We ran PBE on Mg3ZnO4 [P-43m, No. 215] (remark: without LO-TO splitting) and found that its highest-frequency Γ mode without LO–TO splitting is 517 cm-1. We ran PET-OMAD-S (machine-learned potential) on Cd6S3Te2Se [P31m, No. 157] and found that its formation enthalpy is -0.50 eV atom⁻¹.